Calculated properties

Ir2Si on top of 3C-SiC(110) / r²SCAN / γ_int: 1.35 J/m²
Zr3In on top of Si(110) / r²SCAN / γ_int: -0.34 J/m²
IrO2 on top of 4H-SiC(000-1) / r²SCAN / γ_int: -3.69 J/m²
IrSn on diamond(110) / r²SCAN / γ_int: 4.30 J/m²